Simulation summary

When monoclinic NpMg₃Li₂S₆ in C2/m, no. 12 is calculated with HSE06, the computed smallest direct band-gap energy E_g,dir is 2.90 eV. We ran r2SCAN+rVV10 on monoclinic TiPrCsS₄ in P2₁/m, no. 11 (remark: 4f levels left out) and found that its computed smallest direct band-gap energy E_g,dir is 2.50 eV. We ran HSE06 on Tl3Cd2VF9 in P-3m1 and found that its computed smallest direct band-gap energy E_g,dir is 1.45 eV. When C12H9Cl4N2O2 in P-1 is calculated with HSE06, the computed smallest direct band-gap energy E_g,dir is 1.27 eV and the computed band gap with SOC is 1.24 eV. We ran HSE06 on Na3ScAl2Se6 in C2/m and found that its computed smallest direct band-gap energy E_g,dir is 2.74 eV, its computed band gap with SOC is 2.33 eV and its computed smallest same-k valence-to-conduction gap with SOC is 2.59 eV. When Fr2RbEuF6 in Fm-3m is calculated with HSE06, the computed smallest direct band-gap energy E_g,dir is 5.30 eV. We ran HSE06 on Nd3NiAlS7 in P63 (remark: 4f levels left out) and found that its computed smallest direct band-gap energy E_g,dir is 3.02 eV. We ran HSE06 on tetragonal AlNiIO₆ in P4₂nm, no. 102 and found that its computed smallest direct band-gap energy E_g,dir is 3.07 eV and its computed band gap with SOC is 3.05 eV. When monoclinic Sn₃KCl₇ in C2/m, no. 12 is calculated with HSE06, the computed smallest direct band-gap energy E_g,dir is 3.48 eV, the computed band gap with SOC is 3.08 eV and the computed smallest same-k valence-to-conduction gap with SOC is 3.43 eV. When orthorhombic NbSr₂KO₅ in Immm, no. 71 is calculated with r2SCAN, the computed smallest direct band-gap energy E_g,dir is 3.33 eV. We ran GW (G₀W₀@r2SCAN) on bikitaite (LiAlSi₂O₆·H₂O) in P1, no. 1 and found that its computed smallest direct band-gap energy E_g,dir is 8.81 eV, its Z factor at the valence band edge is 0.82 and its quasiparticle weight at the conduction band minimum is 0.88. When monoclinic SnUNa₂Te₄ in P2/m, no. 10 is calculated with HSE06, the computed smallest direct band-gap energy E_g,dir is 0.87 eV. When monoclinic Ag₂B₂SeS₃ in C2, no. 5 is calculated with HSE06, the computed smallest direct band-gap energy E_g,dir is 2.90 eV and the computed band gap with SOC is 2.71 eV. When triclinic Fe₃Pb₈F₂₄ in P1̄, no. 2 is calculated with HSE06, the computed smallest direct band-gap energy E_g,dir is 3.32 eV and the computed band gap with SOC is 1.57 eV. When Tl2GeBr2F2 in I4/mmm is calculated with HSE06, the computed smallest direct band-gap energy E_g,dir is 3.42 eV, the computed band gap with SOC is 3.05 eV and the computed smallest same-k valence-to-conduction gap with SOC is 3.40 eV. When trigonal SnFe₂Br₆Cl₂ in P3̄, no. 147 is calculated with HSE06, the computed smallest direct band-gap energy E_g,dir is 2.26 eV and the computed band gap with SOC is 2.04 eV. We ran HSE06 on tetragonal CeCs₂S₂Br₂ in I4/mmm, no. 139 and found that its computed smallest direct band-gap energy E_g,dir is 1.33 eV, its computed band gap with SOC is 1.16 eV and its computed smallest same-k valence-to-conduction gap with SOC is 1.16 eV. When monoclinic RbCO₃ in C2/c, no. 15 is calculated with HSE06, the computed smallest direct band-gap energy E_g,dir is 6.82 eV and the computed band gap with SOC is 6.80 eV. We ran HSE06 on monoclinic LiKSiAs₂ in C2/m, no. 12 and found that its computed smallest direct band-gap energy E_g,dir is 0.74 eV and its computed band gap with SOC is 0.56 eV. We ran HSE06 on tetragonal HgTl₄I₆ in P4/mnc, no. 128 and found that its computed smallest direct band-gap energy E_g,dir is 1.76 eV, its computed band gap with SOC is 1.66 eV and its computed smallest same-k valence-to-conduction gap with SOC is 1.66 eV. When hexagonal Cu₂Ca₂AsP in P6̄m2, no. 187 is calculated with HSE06, the computed smallest direct band-gap energy E_g,dir is 1.30 eV, the computed band gap with SOC is 0.41 eV and the computed smallest same-k valence-to-conduction gap with SOC is 1.27 eV. When Na2Ga2GeS6 in Fdd2 is calculated with HSE06, the computed smallest direct band-gap energy E_g,dir is 3.86 eV and the computed band gap with SOC is 3.86 eV. In experiments on it, the band gap is 3.1 eV (orthorhombic) and the band gap is 3.29 eV (orthorhombic). When monoclinic Ag₅LuBa₂S₆ in C2/m, no. 12 is calculated with r2SCAN, the computed smallest direct band-gap energy E_g,dir is 1.80 eV. We ran r2SCAN+rVV10 on monoclinic AuTlI₃ in C2/m, no. 12 and found that its computed smallest direct band-gap energy E_g,dir is 0.70 eV and its computed band gap with SOC is 0.62 eV.